Computed values

| crystal | symmetry | case | theory | remark | result |
|---|---|---|---|---|---|
| the gas-phase dissociative ionization e⁻ + CF3CH2CH3 → CF3⁺ + C2H5 + 2 e⁻ | - | parent molecule: 1,1,1-trifluoropropane | PBE0-D3(BJ)//ωB97X-D3(BJ) | - | thermochemical threshold energy at 0 K 13.20 eV |
| the reaction Si2H6* → SiH3SiH2* + H* on Si-terminated TiSi(210) (axes b < c < a) | - | - | optB88-vdW//rev-vdW-DF2 | the same calculation in rev-vdW-DF2 missed its lab check; an adsorbate has partly split; the barrier may be far too high, as the path may not begin at the reactant's lowest pose | activation barrier from the adsorbed reactant 0.48 eV |
| anatase TiO2 with 1 Ti replaced by Zr in a supercell of 8 formula units | - | (001) film at +2% biaxial strain, space group P2, the ideal anatase cell's axes a ≤ b, single domain at 0 K and fixed strain | DFT-PBEsol | the same calculation in r2SCAN+rVV10 missed its lab check; the cell is polar, so this may be a frozen ferroelectric's response | mean static permittivity 73.6; static permittivity normal to the film 35.4; static permittivity along a 92.7; static permittivity along b 92.7; static permittivity along c 35.5 |
| amorphous indium gallium zinc oxide (In:Ga:Zn = 3:1:2 in atomic ratio) with interstitial oxygen | - | site hosting a peroxide anion at net defect charge 0, cation–O distances 1.89 Å (Ga) and 2.25 Å (In) for one atom, 2.29 and 2.31 Å (both In) for the other, electron chemical potential at the CBM, ½O2 reference state | DD-PBE0 | a learned potential made the glass; not checked against measurements, and a related check on crystals missed; one site in one model | formation energy (charge 0) 0.72 eV; formation energy (charge -2) -1.45 eV |
| O-site Cl in amorphous In-Ga mixed oxide ([In]:[Ga] = 2:1) | - | at an O site with original Ga–O bonds of 1.87 and 1.89 Å and In–O bonds of 2.41 and 2.47 Å | HSE06 (relaxed in HSE06) | a learned potential made the glass; not checked against measurements; one site in one model | transition level below conduction band (+1/-1) -0.64 eV |
| (Mg, Hf)-codoped w-AlN with Mg on 12.5% and Hf on 12.5% of cation sites | - | fully relaxed Al36Mg6Hf6N48 supercell, one special quasi-random structure | r2SCAN+rVV10 | - | volume per cation site 22.28 Å³; c/a ratio 1.558; mean internal parameter u 0.3898 |
| bare ruthenium (0001) substrate | - | band of the rock of CH2 bonded to C and three Ru (one mode per cell) at the reacting site before the step Et* + H* → C2H6 (earlier: C2H6 dissociates at a bond to H), 1.0 nm² surface cell | r2SCAN+rVV10 | such values missed their lab check in r2SCAN+rVV10 | harmonic wavenumber 622 cm-1; harmonic wavenumber with D in place of H 470 cm-1 |
| reaction Mo((CH3)3CN)(NH)* → Mo((CH3)3CN)N* + H* on Mo/N-terminated β-Mo2N(001) | - | - | r2SCAN+rVV10//rev-vdW-DF2 | this method puts whole depositions too far uphill; the program warned about an electronic state | reaction energy (each species adsorbed separately) 0.51 eV |
| ZnInGaO4 (indium gallium zinc oxide) | R3m | gallium monovacancy (V_Ga), ordered structure, charge state -3, phonon-carrier scattering neglected, directionally averaged | r2SCAN + T-matrix and Boltzmann transport | this method missed its lab check on dopants that give free carriers; the defect's scattering is probably a little low; the real, disordered material conducts heat much less well; a lower structure may have been missed; this charge state may not be the stable one | threshold defect concentration (lowering the lattice thermal conductivity at 300 K by 10%) 1.9e+19 cm⁻³; threshold defect concentration (lowering the lattice thermal conductivity at 300 K by 50%) 3.2e+20 cm⁻³ |
| an isolated pair of neutral P and Cd atoms | - | lowest electronic state found, spin-unrestricted | scalar-relativistic r2SCAN | - | expectation value of S² (0.6 Å apart) 0.75; expectation value of S² (0.7 Å apart) 0.75; expectation value of S² (0.8 Å apart) 0.76; expectation value of S² (0.9 Å apart) 0.76; expectation value of S² (1 Å apart) 0.76; expectation value of S² (1.1 Å apart) 0.76 |
| reaction [Co(NH3)2(H2O)4]³⁺ + NH3 ⇌ [Co(NH3)3(H2O)3]³⁺ + H2O in aqueous solution | - | - | r2SCAN-D4/SMD//B3LYP-D4 with no outer waters | the same calculation in ωB97M-V/SMD missed its lab check; the method's mean absolute error on like measurements is 8.8 log units; a species may have a lower form | log10 of the binding constant at 25 °C 12.1 |
| gas-phase dissociative ionization e⁻ + V(OiPr)3 → V(OiPr)2⁺ + OiPr + 2 e⁻ | - | - | ωB97M-V//ωB97X-D3(BJ) | not checked against measurements | thermochemical threshold energy at 0 K 10.38 eV |
| gaseous In(PH3) | - | name: (phosphine)indium | ωB97X-D3(BJ) | - | zero-point energy 0.690 eV; lowest harmonic wavenumber 133 cm-1; highest harmonic wavenumber 2483 cm-1 |
| H2O on Al-terminated Al3Ti(110) | - | - | rev-vdW-DF2 | - | zero-point energy change on adsorption 0.07 eV; net Bader charge on the adsorbate -0.11 e; work function change on adsorption (one adsorbate per 1.4 nm²) -0.38 eV; highest harmonic wavenumber of the adsorbate 3574 cm-1 |
| zinc-blende SiGe | F-43m | vacancy of Si, an ordered alloy, net spin 2 μB at charge 0 and 3 μB at charge -1, in a metastable form at charge 0 | DFT-HSE06 | the spin is unsure | mass-weighted displacement ΔQ between the charge states (0/-1) 2.99 amu^½ Å; largest displacement of an atom between the charge states (0/-1) 0.14 Å |
| gaseous GeH2(vinyl)⁻ | - | singlet, anion of: dihydrido(vinyl)germanium | ωB97X-D3(BJ) | - | Hirshfeld charge on the Ge atom -0.30 e; Hirshfeld charge on each lone H on the central Ge -0.15 e; Hirshfeld charge on the vinyl ligand -0.39 e |